Calculated properties

crystal & symmetry & system & functional & remark & substitution energy [eV] \\
\hline
Mg2Cu3Ga & P63/mmc & Hg substituting for Ga, 1 in 6 & r²SCAN+SOC & doubtful: it includes the strain energy of another functional's geometry & 0.8 \\